Computed values

## LuTe2 in P-3m1
vdW-DF-cx results
mass density: 7.65 g/cm3
E_hull (compound itself excluded from the hull): 172 meV/atom
total DOS at the Fermi energy: 0.71 per eV per atom

## Ga2Ag9Pt7 in P3m1, (0001) slab, sites: 1
RPA, on RPBE's structures results
ΔE_O* (RPA): 1.45 eV
OH adsorption energy E_ads calculated within the random-phase approximation (RPA): 0.53 eV
RPA adsorption energy of O relative to that of OH: 0.92 eV

## LiZn2GaO4 in I-4
HSE06 results
V/N: 11.3 Å³/atom

## Au2YCa2O4Cl in P-3m1
r2SCAN results
G-modulus: 24 GPa
modulus of elasticity in tension: 65 GPa

## Cu2NaO4 in I4_1/a, (110) slab
r2SCAN+U+rVV10 results
work function φ: 5.84 eV

## AlGaMgO4 in Imma
r2SCAN results
heat of formation: -2.81 eV/atom

## Ga3ZnIrRu3 in R-3m
r2SCAN results
heat of formation: -0.29 eV/atom

## Zr14O3N13 in Pm
r2SCAN results
heat of formation: -2.13 eV/atom

## ZrCa4N4 in C2/c
r2SCANh results
heat of formation: -1.25 eV/atom

## AgY4Na3Se2S6 in R-3m
HSE06 results
computed band gap: 2.87 eV

## AuPt4Pd in C2/m
r2SCAN results
G-modulus: 51 GPa
modulus of elasticity in tension: 141 GPa

## Al12Ta in P6_3/m
PBEsol results
V/N: 16.2 Å³/atom

## Ta2Ba4S9 in P321
r2SCAN results
G-modulus: 21 GPa
modulus of elasticity in tension: 54 GPa

## ThY6CaC10 in Pm
PBEsol results
G-modulus: 50 GPa
modulus of elasticity in tension: 128 GPa

## Sn2In4Cu2Ni in P-3m1
PBEsol results
net spin moment: 0.00 μ_B/atom

## TlSi9 in R-3m
r2SCAN+rVV10 results
bulk elastic modulus: 85 GPa